First-principles data

compound & case & functional & remark & initial-state contribution to the In 1s binding energy shift from the average over In atoms in the defect-free film [eV] & change in the atom's initial-state In 1s binding energy on introducing the defect [eV] \\
\hline
a-InGaZnO$_4$ at a low density of 5.24 g/cm³ & In atom (bonded to 5 O; 3.52 Å from the defect) at an O vacancy (charge +2; the missing O was bonded to 1 In, 1 Ga and 1 Zn; nearest metals In at 2.2 Å, Zn at 2.7 Å, Ga at 2.8 Å, Zn at 3.0 Å and Zn at 3.2 Å) & r²SCAN & not checked against measurements; a learned potential made the glass; without the cell's charged background, about 0.2 eV higher per unit of positive charge; with the core hole its sign may differ & -0.03 & 0.01 \\
amorphous In-Ga-Zn-O (In:Ga:Zn = 3:1:2) & In atom (bonded to 5 O; to 6 O without the defect; 2.40 Å from the defect) at an O vacancy (charge +2; the missing O was bonded to 2 In and 1 Ga; nearest metals In at 2.3 Å, In at 2.4 Å, Ga at 2.6 Å, Zn at 3.4 Å and Ga at 3.5 Å) & r²SCAN & not checked against measurements; a learned potential made the glass; without the cell's charged background, about 0.2 eV higher per unit of positive charge; with the core hole its sign may differ & -0.30 & 0.12 \\